| Compound | Space group | Case | Functional | Result |
|---|---|---|---|---|
| Sn₅S₂Se₃ | R3̄m | uniaxial strain ∥ [100]: -3%, transverse dimensions constant | GGA-PBE | energy difference ΔE with respect to the unstrained lattice 6.941 meV atom⁻¹; applied uniaxial stress (σ > 0 for tension) -2.849 GPa |
| Ge₃Si₃N₈ | P6̄ | +3% (0001) biaxial strain | GGA-PBEsol | computed lowest direct bandgap 2.433 eV |